Calculations on Pd3Pt3Ga2 (Pmmm) with r2SCAN meta-GGA yield a ρλ along the worst axis of 10.1 ×10⁻¹⁶ Ω m².
With r2SCAN meta-GGA, we obtain for Sc6GaAs2S3 (#12) a ρλ along the worst axis of 30.4 ×10⁻¹⁶ Ω m².